Relaxed structures from a DFT study of La on Si's site near the interface of SiO2 on Si3N4

They can include metastable forms and reference structures, such as a clean host or a free molecule. Learned potentials proposed many of the starting structures, and made any amorphous part.

A periodic cell (H11LaN81O75Si96, charge -1), relaxed in HSE06:
264
Lattice="11.3 0 0 0 11.3 0 0.0291 0.0511 25.4063" pbc="T T T"
Si 1.082 8.053 0.088
O 8.474 8.987 0.125
O 6.34 10.228 0.154
O 9.106 5.893 0.324
Si 6.932 8.716 0.299
Si 3.228 9.835 0.324
N 1.897 6.679 0.4
O 10.552 10.669 0.364
N 10.739 7.95 0.481
Si 9.646 2.245 0.716
O 5.006 6.036 0.724
N 4.264 8.522 0.821
N 1.692 9.419 0.927
Si 1.144 1.952 1.01
O 11.097 2.907 0.961
Si 6.088 4.884 1.036
Si 3.437 3.914 1.075
N 3.802 11.244 1.097
N 8.334 3.126 1.282
Si 5.528 10.992 1.287
O 2.541 2.586 1.448
Si 10.057 6.646 1.402
N 6.269 1.13 1.602
N 5.051 3.602 1.64
N 9.257 0.893 1.893
Si 1.598 6.201 1.926
N 6.655 8.059 1.879
Si 10.637 11.17 1.939
N 11.263 5.566 1.996
Si 7.772 1.658 2.093
N 0.702 0.91 2.278
N 2.751 4.977 2.262
N 7.116 5.345 2.379
Si 5.064 8.528 2.39
Si 1.335 9.261 2.616
Si 5.493 2.281 2.654
Si 8.047 3.962 2.759
N 5.234 10.166 2.826
Si 7.41 6.965 2.942
N 9.169 7.114 2.896
N 10.999 9.812 2.904
Si 3.775 11.112 2.88
H 10.304 9.078 2.969
N 1.508 7.61 3.111
N 7.053 2.649 3.39
Si 11.03 4.648 3.42
H 3.571 7.092 3.486
N 2.424 10.252 3.538
N 4.294 1.371 3.597
N 0.932 3.465 3.724
N 9.518 3.895 3.698
N 4.426 7.581 3.696
Si 0.74 1.749 3.843
Si 2.449 4.284 3.772
H 9.737 1.836 4.048
N 10.498 1.355 4.496
Si 9.675 6.717 4.523
N 11.186 6.012 4.647
N 6.843 7.388 4.586
N 2.451 5.703 4.689
Si 1.361 6.943 4.709
N 1.978 1.19 4.944
N 3.464 3.57 4.975
Si 3.546 1.913 5.091
N 8.458 5.557 5.122
Si 5.256 7.24 5.148
Si 1.919 10.766 5.112
H 7.405 2.504 5.178
Si 9.058 4.016 5.413
N 0.351 10.443 5.685
Si 10.307 0.335 5.785
N 9.279 7.784 5.843
N 8.068 2.721 5.935
Si 3.319 5.018 5.926
Si 7.802 6.85 5.915
N 4.877 5.701 6.02
N 1.883 7.704 6.218
H 10.903 4.947 6.311
N 3.079 10.162 6.262
N 8.944 10.696 6.272
H 5.566 10.69 6.424
N 10.215 4.266 6.612
N 5.08 8.298 6.561
N 4.199 1.557 6.679
Si 3.37 8.539 6.798
Si 9.307 9.092 6.879
Si 4.293 11.154 6.967
N 10.736 0.856 7.341
N 2.299 5.178 7.356
Si 5.804 5.289 7.416
N 7.019 6.566 7.397
Si 0.367 10.648 7.385
Si 7.485 2.503 7.526
N 6.081 3.559 7.644
Si 1.856 6.8 7.731
N 7.709 9.175 7.733
Si 7.998 10.905 7.737
Si 6.342 8.146 7.838
N 6.815 0.881 7.916
N 10.771 9.291 7.951
Si 4.697 2.562 8.077
N 1.643 0.216 8.153
Si 10.275 3.796 8.211
N 0.61 3.163 8.274
N 3.186 7.699 8.332
Si 0.549 1.502 8.416
N 8.941 2.725 8.494
Si 1.981 4.074 8.612
N 4.231 10.862 8.7
N 4.924 5.547 8.845
N 3.286 3.097 8.882
N 0.61 6.96 8.938
Si 5.681 0.385 9.229
N 8.89 11.169 9.185
Si 0.256 8.608 9.29
Si 4.32 7.019 9.433
Si 2.612 10.975 9.43
N 5.639 8.15 9.46
Si 9.423 1.468 9.567
N 10.243 4.865 9.557
H 5.309 4.992 9.598
N 5.114 1.872 9.707
N 1.707 9.553 9.865
N 11.102 1.28 9.977
H 9.373 4.883 10.066
N 1.728 4.837 10.152
Si 0.266 5.743 10.181
N 6.478 10.659 10.301
Si 3.58 2.299 10.407
N 2.426 0.995 10.673
Si 8.066 11.188 10.669
Si 5.889 9.141 10.832
N 10.92 8.681 10.889
N 8.459 1.582 10.973
N 3.887 6.487 11.031
H 8.814 7.037 11.029
Si 2.944 5.02 11.339
Si 0.668 0.861 11.367
Si 1.188 9.21 11.456
N 3.671 3.469 11.716
N 11.184 6.248 11.825
Si 9.989 7.533 11.758
O 7.07 8.741 11.913
N 4.496 9.157 11.911
N 8.719 10.761 12.229
Si 3.781 7.627 12.311
N 0.96 10.674 12.27
N 2.054 8.014 12.396
Si 9.094 1.173 12.483
N 10.799 1.588 12.603
O 2.249 5.414 12.771
Si 1.167 6.611 12.917
O 5.597 4.715 12.965
Si 7.46 9.929 12.993
N 6.105 11.046 13.035
Si 4.514 3.512 13.264
N 9.613 8.143 13.317
Si 4.631 10.222 13.306
H 10.181 8.957 13.526
O 3.281 11.098 13.517
O 5.402 2.219 13.596
O 8.043 1.642 13.66
N 4.658 7.039 13.761
Si 1.717 10.734 13.787
Si 6.518 1.134 13.948
Si 6.002 5.943 13.935
O 7.451 6.728 13.905
Si 0.118 1.865 14.145
O 1.159 3.087 14.248
O 0.844 6.874 14.498
Si 8.415 7.917 14.519
O 0.96 0.566 14.617
O 3.585 3.69 14.633
N 7.585 9.425 14.645
O 1.507 9.422 14.677
N 4.863 9.528 14.89
O 10.247 2.098 15.212
Si 4.519 7.907 15.248
O 6.182 5.147 15.349
Si 1.528 8.014 15.447
O 6.411 0.517 15.462
Si 2.235 3.266 15.458
Si 6.297 10.178 15.617
O 3.046 7.633 15.829
O 9.111 7.718 15.964
O 2.392 1.855 16.299
O 5.613 7.376 16.349
O 1.545 4.359 16.496
Si 6.312 5.949 16.742
Si 10.234 1.943 16.812
O 10.491 5.753 16.857
O 0.806 8.215 16.869
O 8.73 1.551 17.166
O 6.144 9.941 17.222
O 0.066 0.904 17.291
Si 9.29 6.76 17.252
Si 1.672 0.85 17.415
Si 0.211 4.635 17.421
O 7.808 6.081 17.352
O 10.608 3.318 17.533
O 1.955 10.526 17.527
O 5.457 5.108 17.787
Si 1.202 9.19 18.115
O 4.635 2.764 18.428
Si 7.94 1.762 18.55
O 7.233 3.22 18.605
Si 5.819 10.728 18.608
O 6.803 0.672 18.677
O 9.662 7.466 18.672
O 4.365 0.122 18.774
O 2.243 1.514 18.781
Si 5.761 3.877 18.776
O 11.092 9.635 18.771
O 0.571 5.049 18.932
Si 3.808 1.591 19.182
O 2.062 8.274 19.18
Si 9.965 8.795 19.584
O 9.007 1.449 19.701
O 8.542 9.519 19.765
O 6.017 9.763 19.893
O 5.675 4.553 20.228
O 3.831 6.537 20.358
Si 0.713 4.851 20.522
Si 2.474 7.429 20.519
O 3.912 2.022 20.736
O 1.861 3.74 20.74
Si 7.339 9.767 20.843
O 1.323 6.322 21.011
O 10.582 8.685 21.092
Si 8.876 0.938 21.238
Si 4.848 5.551 21.19
O 10.68 4.394 21.346
O 7.568 11.268 21.455
O 10.115 11.256 21.542
Si 3.088 3.114 21.595
O 2.73 8.479 21.717
O 8.808 2.359 22.008
O 3.933 4.464 22.032
O 7.265 8.62 21.969
O 5.875 6.406 22.056
Si 10.785 9.935 22.162
O 1.054 10.298 22.371
Si 10.036 3.349 22.501
O 11.127 2.152 22.728
O 2.517 2.331 22.851
Si 6.876 7.348 22.938
Si 2.149 9.276 23.006
O 8.181 6.43 23.261
O 10.09 9.495 23.543
Si 1.114 2.487 23.665
O 9.31 4.188 23.693
La 2.165 5.7 23.706
O 3.886 7.127 23.823
O 1.223 8.236 23.85
O 0.753 3.991 23.997
O 3.158 9.964 24.07
Si 8.389 5.308 24.437
N 6.3 7.824 24.464
H 9.532 1.768 24.768
O 1.263 1.442 24.9
O 3.384 4.279 24.953
O 6.953 4.793 25.015
Si 4.759 7.33 25.11
Si 9.997 9.35 25.154

A periodic cell (H11LaN81O75Si96, net moment 1 μB), relaxed in HSE06:
264
Lattice="11.3 0 0 0 11.3 0 0.0291 0.0511 25.4063" pbc="T T T"
Si 1.012 8.107 0.045
O 8.428 8.959 0.061
O 6.276 10.181 0.141
O 9.063 5.894 0.329
Si 6.89 8.682 0.281
Si 3.222 9.807 0.319
O 10.524 10.644 0.341
N 1.758 6.631 0.399
N 10.697 7.935 0.444
Si 9.649 2.261 0.685
O 4.952 5.963 0.707
O 11.112 2.919 0.924
N 4.185 8.445 0.856
N 1.676 9.393 0.917
Si 1.148 1.951 1.009
Si 6.082 4.851 1.021
Si 3.4 3.912 1.09
N 3.785 11.216 1.089
N 8.329 3.13 1.26
Si 5.513 10.976 1.283
Si 10.009 6.649 1.394
O 2.53 2.582 1.507
N 6.261 1.113 1.573
N 5.023 3.574 1.599
N 9.25 0.9 1.852
N 6.621 8.027 1.861
Si 10.614 11.167 1.914
N 11.255 5.584 1.97
Si 1.577 6.219 2.023
Si 7.763 1.657 2.057
N 0.684 0.898 2.253
N 2.74 5.001 2.272
N 7.089 5.329 2.373
Si 5.041 8.504 2.408
Si 5.478 2.259 2.632
Si 1.312 9.27 2.62
Si 8.034 3.953 2.747
N 5.218 10.146 2.815
Si 7.384 6.946 2.942
N 9.146 7.111 2.883
N 10.976 9.806 2.877
Si 3.762 11.1 2.879
H 10.277 9.079 2.973
N 1.496 7.619 3.121
N 7.038 2.638 3.357
Si 11.014 4.637 3.409
H 3.606 7.002 3.5
N 2.407 10.247 3.528
N 4.289 1.355 3.584
N 0.918 3.457 3.701
N 9.505 3.891 3.681
N 4.41 7.567 3.713
Si 0.727 1.733 3.831
Si 2.433 4.273 3.781
H 9.724 1.837 4.052
N 10.486 1.336 4.475
Si 9.66 6.716 4.516
N 11.175 6.011 4.611
N 6.833 7.385 4.579
N 2.434 5.697 4.689
Si 1.352 6.942 4.738
N 1.972 1.184 4.921
N 3.455 3.564 4.965
Si 3.542 1.904 5.086
N 8.445 5.555 5.099
Si 1.912 10.761 5.115
H 7.391 2.499 5.176
Si 5.253 7.236 5.165
Si 9.046 4.017 5.409
N 0.343 10.434 5.673
Si 10.298 0.327 5.78
N 9.276 7.778 5.833
N 8.061 2.719 5.922
Si 3.313 5.013 5.93
Si 7.796 6.847 5.912
N 4.87 5.693 6.015
N 1.872 7.704 6.224
N 3.081 10.155 6.246
H 10.892 4.952 6.317
N 8.937 10.687 6.263
H 5.564 10.686 6.402
N 10.2 4.273 6.606
N 5.079 8.295 6.564
N 4.194 1.552 6.664
Si 3.368 8.537 6.806
Si 9.305 9.086 6.878
Si 4.296 11.148 6.957
N 10.735 0.853 7.327
N 2.29 5.174 7.35
Si 5.8 5.28 7.418
N 7.013 6.559 7.388
Si 0.36 10.643 7.379
Si 7.481 2.495 7.521
N 6.077 3.552 7.631
Si 1.851 6.795 7.743
N 7.708 9.166 7.726
Si 7.994 10.9 7.735
Si 6.343 8.141 7.847
N 6.809 0.874 7.902
N 10.767 9.283 7.941
N 1.64 0.211 8.138
Si 4.693 2.555 8.072
Si 10.27 3.791 8.208
N 0.604 3.159 8.255
N 3.186 7.692 8.33
Si 0.546 1.498 8.409
N 8.939 2.717 8.48
Si 1.975 4.067 8.61
N 4.228 10.855 8.686
N 4.92 5.542 8.843
N 3.282 3.091 8.869
N 0.602 6.955 8.935
Si 5.678 0.377 9.223
N 8.887 11.167 9.178
Si 0.25 8.605 9.29
Si 4.32 7.014 9.438
Si 2.606 10.972 9.422
N 5.639 8.145 9.461
Si 9.42 1.464 9.565
N 10.239 4.859 9.552
H 5.299 4.982 9.596
N 5.11 1.866 9.694
N 1.702 9.551 9.855
N 11.1 1.277 9.968
N 1.726 4.834 10.145
H 9.375 4.863 10.072
Si 0.26 5.737 10.182
N 6.477 10.654 10.29
Si 3.577 2.296 10.4
N 2.422 0.993 10.658
Si 8.064 11.184 10.666
Si 5.889 9.139 10.837
N 10.917 8.68 10.884
N 8.457 1.58 10.966
N 3.884 6.485 11.03
H 8.813 7.035 11.02
Si 2.941 5.016 11.336
Si 0.664 0.859 11.365
Si 1.187 9.208 11.452
N 3.673 3.467 11.704
N 11.18 6.245 11.821
Si 9.985 7.53 11.754
O 7.074 8.741 11.91
N 4.496 9.158 11.911
N 8.721 10.761 12.222
Si 3.779 7.628 12.312
N 0.965 10.673 12.263
N 2.052 8.009 12.387
Si 9.094 1.173 12.479
N 10.8 1.586 12.597
O 2.243 5.408 12.764
Si 1.165 6.608 12.915
O 5.594 4.721 12.956
Si 7.465 9.929 12.993
N 6.11 11.047 13.029
Si 4.519 3.511 13.255
N 9.611 8.143 13.31
Si 4.637 10.225 13.31
H 10.182 8.954 13.521
O 3.286 11.1 13.51
O 5.408 2.22 13.584
O 8.046 1.644 13.653
N 4.656 7.044 13.76
Si 1.723 10.734 13.782
Si 6.523 1.135 13.944
Si 5.999 5.945 13.931
O 7.449 6.728 13.905
Si 0.115 1.857 14.146
O 1.151 3.083 14.247
O 0.849 6.874 14.495
Si 8.415 7.917 14.515
O 0.965 0.562 14.614
O 3.586 3.688 14.617
N 7.59 9.427 14.643
O 1.518 9.419 14.667
N 4.871 9.537 14.896
O 10.243 2.072 15.215
Si 4.524 7.915 15.248
O 6.17 5.15 15.346
Si 2.24 3.265 15.445
Si 1.534 8.014 15.442
O 6.419 0.522 15.458
Si 6.31 10.184 15.622
O 3.052 7.636 15.832
O 9.118 7.721 15.955
O 2.405 1.859 16.295
O 5.624 7.389 16.346
O 1.56 4.367 16.478
Si 6.316 5.958 16.733
Si 10.248 1.936 16.817
O 10.504 5.761 16.851
O 0.809 8.221 16.863
O 8.76 1.53 17.212
Si 9.294 6.759 17.239
O 6.183 9.956 17.233
O 0.087 0.909 17.303
O 7.815 6.077 17.338
Si 1.692 0.857 17.414
Si 0.224 4.637 17.397
O 10.621 3.323 17.515
O 1.969 10.53 17.527
O 5.46 5.131 17.792
Si 1.201 9.202 18.102
O 4.651 2.782 18.435
Si 7.966 1.787 18.585
O 7.25 3.243 18.579
Si 5.857 10.743 18.619
O 6.834 0.69 18.721
O 9.66 7.467 18.662
O 4.394 0.127 18.758
O 2.271 1.516 18.781
Si 5.783 3.893 18.761
O 11.093 9.639 18.765
O 0.604 5.043 18.909
Si 3.838 1.59 19.169
O 2.061 8.288 19.179
Si 9.97 8.787 19.573
O 9.005 1.549 19.774
O 8.555 9.513 19.797
O 6.042 9.8 19.925
O 5.71 4.561 20.226
O 3.852 6.539 20.294
Si 0.744 4.824 20.488
Si 2.492 7.419 20.481
O 3.951 2.007 20.738
O 1.912 3.73 20.724
Si 7.366 9.813 20.874
O 1.367 6.296 21
Si 4.866 5.573 21.143
O 10.617 8.643 21.073
Si 8.936 0.985 21.297
O 10.756 4.367 21.356
O 10.132 11.206 21.474
O 7.616 11.305 21.499
Si 3.15 3.125 21.566
O 2.769 8.425 21.724
O 3.952 4.503 22.017
O 7.263 8.662 22.009
O 5.82 6.461 22.059
Si 10.8 9.911 22.116
O 8.971 2.345 22.158
O 1.074 10.264 22.357
O 11.27 1.95 22.579
Si 10.271 3.34 22.633
O 2.621 2.425 22.897
Si 6.858 7.368 22.925
Si 2.162 9.241 22.979
O 8.148 6.444 23.272
O 10.101 9.481 23.509
Si 1.153 2.367 23.575
La 2.087 5.599 23.592
O 0.492 3.86 23.741
O 9.326 4.206 23.71
O 1.22 8.199 23.829
O 3.716 7.047 23.951
O 3.16 9.913 24.069
Si 8.378 5.292 24.417
N 6.22 7.804 24.449
H 9.559 1.784 24.734
O 1.321 1.455 24.898
O 3.155 4.261 24.978
O 6.933 4.784 25
Si 4.726 7.285 25.133
Si 9.948 9.347 25.105

A periodic cell (H11LaN81O75Si96, charge +1), relaxed in HSE06:
264
Lattice="11.3 0 0 0 11.3 0 0.0291 0.0511 25.4063" pbc="T T T"
Si 1.118 8.033 0.07
O 8.518 8.918 0.179
O 6.402 10.172 0.212
Si 6.974 8.652 0.343
Si 3.256 9.802 0.332
O 9.108 5.864 0.352
N 1.963 6.678 0.379
O 10.545 10.645 0.381
N 10.775 7.929 0.494
Si 9.676 2.205 0.72
O 5.015 6.024 0.764
N 4.304 8.495 0.866
N 1.709 9.408 0.926
O 11.087 2.905 1.046
Si 6.077 4.846 1.001
Si 1.136 1.949 1.059
Si 3.457 3.874 1.068
N 3.83 11.203 1.122
N 8.314 3.04 1.211
Si 5.546 10.925 1.313
Si 10.103 6.614 1.379
O 2.538 2.569 1.498
N 6.269 1.073 1.62
N 5.068 3.56 1.648
Si 1.673 6.207 1.899
Si 10.654 11.121 1.939
N 9.293 0.872 1.998
N 0.03 5.576 1.965
N 6.723 8.018 1.962
Si 7.772 1.596 2.07
N 2.789 4.959 2.254
N 7.136 5.286 2.33
N 0.656 0.923 2.368
Si 5.115 8.48 2.43
Si 1.369 9.243 2.608
Si 5.506 2.242 2.656
Si 8.046 3.908 2.656
H 10.335 9.034 2.928
N 11.019 9.781 2.923
N 5.253 10.12 2.872
Si 3.802 11.076 2.897
Si 7.461 6.851 2.959
N 9.216 6.992 2.973
N 1.569 7.6 3.091
N 7.097 2.613 3.368
Si 11.07 4.68 3.362
H 3.881 6.811 3.507
N 2.425 10.255 3.544
N 4.311 1.341 3.613
N 9.521 3.957 3.574
H 9.806 1.46 3.767
N 0.947 3.506 3.765
Si 2.501 4.293 3.769
N 4.591 7.491 3.757
Si 0.756 1.81 3.884
N 10.354 1.678 4.628
Si 9.802 6.723 4.578
N 2.561 5.717 4.669
N 11.289 5.994 4.655
N 7.044 6.883 4.7
Si 1.474 6.953 4.683
N 1.966 1.213 4.963
N 3.482 3.557 4.98
Si 3.56 1.903 5.09
Si 1.915 10.776 5.103
H 7.351 2.251 5.163
Si 9.288 3.306 5.154
Si 5.405 7.094 5.213
N 0.307 10.527 5.633
N 8.902 5.185 5.678
Si 10.238 0.361 5.789
N 8.041 2.434 5.904
Si 3.35 5.002 5.941
N 9.328 7.681 5.932
H 10.87 4.905 6.057
N 4.91 5.64 6.098
Si 7.983 6.575 6.116
N 1.932 7.731 6.175
N 8.912 10.668 6.243
N 3.083 10.16 6.251
N 9.986 4.453 6.39
N 5.187 8.255 6.525
H 5.553 10.654 6.453
N 4.2 1.543 6.666
Si 3.449 8.527 6.746
Si 9.314 9.08 6.885
Si 4.285 11.151 6.977
N 10.682 0.914 7.302
N 2.292 5.21 7.322
Si 0.345 10.713 7.356
Si 7.426 2.442 7.504
Si 5.807 5.232 7.504
N 7.059 6.484 7.513
N 6.061 3.512 7.627
Si 1.884 6.844 7.698
N 7.754 9.145 7.762
Si 7.981 10.888 7.752
N 6.78 0.85 7.926
Si 6.391 8.111 7.865
N 10.782 9.334 7.901
N 0.47 3.29 8.05
N 1.599 0.309 8.118
Si 4.632 2.553 8.066
Si 10.154 3.912 8.166
N 3.24 7.706 8.282
Si 0.494 1.605 8.354
N 8.895 2.787 8.423
Si 1.906 4.112 8.553
N 4.187 10.879 8.702
N 3.171 3.068 8.819
N 4.904 5.505 8.903
N 0.628 7.01 8.883
Si 5.634 0.395 9.244
N 8.9 11.221 9.164
Si 0.254 8.653 9.255
N 10.149 5.027 9.435
Si 4.322 7.019 9.435
Si 2.561 11.03 9.406
Si 9.396 1.537 9.546
N 5.656 8.136 9.46
N 5.045 1.894 9.684
H 5.276 4.983 9.689
N 1.678 9.598 9.816
N 11.09 1.437 9.929
H 9.287 5.063 9.962
N 1.641 4.828 10.103
Si 0.229 5.815 10.127
N 6.471 10.668 10.27
Si 3.511 2.329 10.389
N 2.371 1.029 10.652
Si 8.05 11.228 10.652
N 10.886 8.72 10.831
Si 5.884 9.15 10.833
N 8.426 1.635 10.934
N 3.811 6.51 11.003
H 8.768 7.098 10.973
Si 0.621 0.924 11.345
Si 2.869 5.041 11.306
Si 1.15 9.254 11.421
N 3.612 3.504 11.675
Si 9.939 7.586 11.713
N 11.133 6.294 11.761
O 7.075 8.776 11.898
N 4.48 9.165 11.882
N 0.907 10.719 12.22
N 8.694 10.821 12.207
Si 3.737 7.651 12.294
N 2.007 8.051 12.353
Si 9.052 1.236 12.465
N 10.762 1.648 12.566
O 2.166 5.437 12.724
O 5.546 4.742 12.93
Si 1.108 6.653 12.883
Si 7.448 9.968 12.986
N 6.078 11.07 13
Si 4.464 3.542 13.241
N 9.572 8.178 13.276
Si 4.611 10.234 13.287
O 5.338 2.233 13.546
H 10.177 8.954 13.525
O 3.244 11.087 13.461
O 7.982 1.702 13.616
N 4.609 7.058 13.733
Si 1.676 10.76 13.745
Si 6.467 1.166 13.92
Si 5.962 5.965 13.91
O 7.404 6.763 13.871
Si 0.079 1.904 14.125
O 1.092 3.143 14.257
O 0.787 6.915 14.459
Si 8.382 7.938 14.495
O 0.952 0.617 14.558
O 3.531 3.72 14.595
O 1.427 9.454 14.632
N 7.568 9.458 14.63
N 4.847 9.546 14.866
O 10.189 2.065 15.18
Si 4.48 7.928 15.227
O 6.15 5.166 15.317
O 6.373 0.544 15.43
Si 1.473 8.051 15.419
Si 2.194 3.296 15.452
Si 6.273 10.205 15.606
O 2.995 7.675 15.781
O 9.098 7.724 15.924
O 2.366 1.877 16.276
O 5.562 7.381 16.33
O 1.528 4.388 16.5
Si 6.28 5.958 16.719
Si 10.206 1.934 16.786
O 10.472 5.775 16.858
O 0.775 8.244 16.852
O 8.715 1.523 17.168
Si 9.265 6.781 17.231
O 6.125 9.963 17.208
O 0.055 0.913 17.261
O 7.777 6.113 17.323
Si 1.659 0.866 17.398
Si 0.18 4.642 17.412
O 10.575 3.325 17.478
O 1.945 10.54 17.509
O 5.448 5.093 17.762
Si 1.193 9.207 18.103
O 4.631 2.761 18.454
Si 7.931 1.753 18.552
O 7.234 3.216 18.596
Si 5.805 10.728 18.612
O 6.79 0.669 18.698
O 9.638 7.494 18.65
O 4.348 0.115 18.784
O 2.231 1.527 18.764
Si 5.763 3.876 18.765
O 11.091 9.651 18.777
O 0.532 5.021 18.937
Si 3.792 1.585 19.186
O 2.055 8.278 19.166
Si 9.959 8.806 19.576
O 8.998 1.444 19.709
O 8.54 9.527 19.789
O 6.011 9.753 19.892
O 5.693 4.567 20.214
O 3.835 6.541 20.36
Si 0.698 4.853 20.522
Si 2.473 7.432 20.5
O 3.871 1.996 20.751
O 1.832 3.738 20.782
Si 7.325 9.763 20.851
O 1.324 6.322 21.001
O 10.585 8.695 21.089
Si 8.865 0.927 21.239
Si 4.857 5.548 21.176
O 10.672 4.415 21.38
O 7.563 11.259 21.475
Si 3.075 3.103 21.605
O 10.121 11.276 21.582
O 2.734 8.472 21.713
O 8.805 2.349 22.019
O 3.939 4.455 22.017
O 7.245 8.621 21.993
O 5.873 6.389 22.08
Si 10.791 9.937 22.159
O 1.059 10.298 22.397
Si 10.012 3.351 22.492
O 11.138 2.218 22.801
O 2.515 2.364 22.9
Si 6.877 7.337 22.944
Si 2.159 9.266 22.999
O 8.196 6.429 23.274
O 10.097 9.479 23.549
Si 1.129 2.513 23.739
O 9.327 4.172 23.726
La 2.211 5.66 23.666
O 3.902 7.117 23.846
O 1.23 8.219 23.843
O 3.179 9.925 24.086
O 0.832 3.994 24.199
Si 8.396 5.298 24.432
N 6.328 7.779 24.507
H 9.624 1.645 24.807
O 1.243 1.423 24.962
O 3.464 4.253 24.956
O 6.957 4.772 25.002
Si 4.774 7.307 25.129
Si 10.016 9.314 25.145
